Simulation summary

With mBEEF, we obtain for N substituting for O in RaPdO2 in Cmcm (1 in 16) (remark: doubtful: it includes the strain energy of another functional's geometry) a ΔE$_{sub}$ of 3.61 eV.

Calculations on the TiAl3-type Ni$_{3}$Ta (100) surface (film 5.4 angstroms in thickness) with r²SCAN+rVV10 yield an electronic DOS in a window of about ±0.2 eV centered on the Fermi energy of 1.074 states/eV per atom.

With GGA-PBEsol, we obtain for the (10-11) surface of SrMg2P2O8 in P-3 (3.9 Å film) an EA of 2.52 eV.

Calculations on VFe4AlSi2 in R-3m with PET-OMat-S (machine-learned potential) yield a bulk elastic modulus of 233 GPa.

Calculations on the Nb$_{2}$TaTiC$_{3}$ (11-20) surface in R3m (film 4.7 angstroms in thickness) with r²SCAN yield an electron work function of 3.71 eV.

With r²SCAN+D3(BJ), we obtain for a V$_{Zn}^{0}$ center in a sheet of ZnYPS (calculated in a cell of 32 atoms) (remark: doubtful) an electron work function of 6.77 eV.

With r²SCAN, we obtain for a v$_{Rb}^{0}$ center in VRbBr$_{3}$ in P6$_{3}$/mmc (calculated in a cell of 30 atoms) a mean outward relaxation of the nearest neighbours around the defect of 0.038 angstrom and a maximum atomic displacement in the host lattice of 0.074 angstrom.

With HSE, we obtain for a V$_{Cu}^{0}$ center (site 3 of 4) in Sn$_{2}$Cu$_{4}$AgPd in Pm (relative to the pure elements, supercell of 32 atoms) (remark: doubtful: it includes the strain energy of another functional's geometry) an E$_{f}$ of 0.45 eV.

Calculations on an Au$_{Si}^{0}$ center in AuV$_{6}$Si in Pm-3 (relative to the pure elements, supercell of 32 atoms) with r²SCAN+D3(BJ) (remark: doubtful: it includes the strain energy of another functional's geometry) yield an E$_{f}$ of 1.16 eV.

With r²SCAN+rVV10, we obtain for the RbFr$_{4}$Br$_{5}$ (001) surface in Immm (film 12.8 angstroms in thickness) a valence band maximum below the vacuum level of 5.66 eV.

With GGA-PBEsol, we obtain for a N$_{i}^{0}$ center in PdYAs in P4/nmm (relative to the pure elements, supercell of 24 atoms) an E$_{f}$ of 0.73 eV.

With SG4, we obtain for Mg$_{3}$Ag$_{2}$Y$_{2}$ in C2/m a formation energy per atom of -0.23 eV per atom.

Calculations on the CoMgO$_{3}$ (10-11) surface in R-3 (film 8.1 angstroms in thickness) with r²SCAN+rVV10 yield a maximum local spin moment of 2.041 μB.

Calculations on Pb$_{3}$SnF$_{12}$ in P4/mmm with GGA-PBEsol yield a hole eff. mass (directional harmonic avg.) of 0.832 m_e and a mixing energy relative to SnF$_{3}$ and PbF$_{3}$ in the Fm-3m structure of -100.5 meV/atom.

Calculations on the ordered CaGa$_{1.5}$Al$_{0.5}$ (010) surface in Cm (film 4.5 angstroms in thickness) with GGA-PBEsol (remark: doubtful) yield an electronic DOS in a window of about ±0.2 eV centered on the Fermi energy of 0.888 states/eV per atom.

With TM, we obtain for a Pd$_{Al}$ center (next to 8 Al and 4 Ti) in HfGa2-type Al$_{2}$Ti (6.25% Pd doping) an electronic DOS in a window of about ±0.4 eV centered on the Fermi energy of 0.476 states/eV per atom.

With HSE, we obtain for the ordered Cd$_{0.8}$Zn$_{0.2}$S$_{0.6}$Se$_{0.4}$ (010) surface in Cm (film 4.1 angstroms in thickness) a theoretical E$_{gap}$ of 3.06 eV.

Calculations on ordered CuNiZn$_{2}$Si$_{0.5}$Ge$_{0.5}$ in P2/m with r²SCAN+rVV10 yield an electronic DOS in a window of about ±0.4 eV centered on the Fermi energy of 0.255 states/eV per atom and a mixing energy relative to CuNiZn$_{2}$Ge and CuNiZn$_{2}$Si in the P2/m structure of -1.264 meV/atom.

Calculations on a (110) slab of zirconium orthogermanate (ZrGeO$_{4}$) in I4$_{1}$/amd (film 4.7 angstroms in thickness) with HSE yield an average nearest-neighbor distance of 1.822 angstrom, a height difference between the highest and lowest nuclei in the film of 4.340 angstrom and a shortest interatomic distance of 1.755 angstrom.

Calculations on Mo$_{5}$V$_{3}$N$_{8}$ in P2/m with HSE yield an electronic DOS in a window of about ±0.4 eV centered on the Fermi energy of 0.296 states/eV per atom.

With DFT-LDA, we obtain for Al3Pt2 in P-3m1 an electronic DOS in a window of about ±0.4 eV centered on the Fermi energy of 0.198 states/eV per atom.

Calculations on the Ag$_{2}$MgGeO$_{4}$ (100) surface in I-4 (film 12.5 angstroms in thickness) with GGA-PBEsol yield a surface energy σ of 0.88 J/m2.

With GGA-PBEsol, we obtain for the ZnBaSe$_{2}$ (001) surface in Pnma (film 15.2 angstroms in thickness) a valence band maximum below the vacuum level of 4.96 eV.

With MACE-MPA-0 (machine-learned potential), we obtain for SrCaPt2SiGe5 in Amm2 a cell volume per atom of 20.4 A^3/atom.

Calculations on Bi substituting for Cd (site 1 of 3) in Cd3Hg5Se8 in Pm (1 in 6) with r²SCAN yield a lattice constant a of 7.599 angstrom, a b lattice parameter of 4.413 angstrom, an average distance from the dopant site to its 4 nearest neighbors of 2.837 angstrom and a volumetric strain based on volume per atom of 2.492 %.

With HSE, we obtain for AlRu$_{4}$TiHf$_{2}$ in Pmmm a formation energy per atom of -0.98 eV per atom.

Calculations on Hg2GeSiAs4 in I-4 with r²SCAN yield a theoretical HOMO-LUMO gap of 0.025 eV.

With r²SCAN, we obtain for a Zn$_{Co}$ center (next to 6 Co, 3 Fe and 3 Ni) in Ni$_{4}$Co$_{3}$Fe$_{3}$ in P3m1 (11.1% Zn doping) an electronic DOS in a window of about ±0.4 eV centered on the Fermi energy of 0.780 states/eV per atom, a spin polarisation in the vicinity of the Fermi level of -63.77 %, a total magnetization of the cell of 46.85 μB and a maximum local spin moment of 2.857 μB.

Calculations on a neutral H interstitial in Sn4Ge2S3Te3 in Pm (24-atom cell, from the pure elements) with r²SCAN+SOC (remark: doubtful: it includes the strain energy of another functional's geometry) yield an E$_{f}$ of 1.39 eV.

With r²SCAN, we obtain for a neutral Mg interstitial in MgZnO2 in Pmc21 (32-atom cell) a theoretical width of the largest electronic gap close to E$_{F}$ of 1.905 eV and a theoretical HOMO-LUMO gap of 1.905 eV. In the lab, Mg0.5Zn0.5O (alloy) shows a band gap of 4.5 eV (film).

With PET-OMat-S (machine-learned potential), we obtain for a Co$_{Ru}$ center in B2 ruthenium monoaluminide in Pm-3m (1 of 16 replaced) a ΔE$_{sub}$ of 0.07 eV.

Calculations on the (100) surface of ScNb2Si2 in P4/mbm (6.9 Å film) with GGA-PBEsol yield an electron work function of 3.98 eV.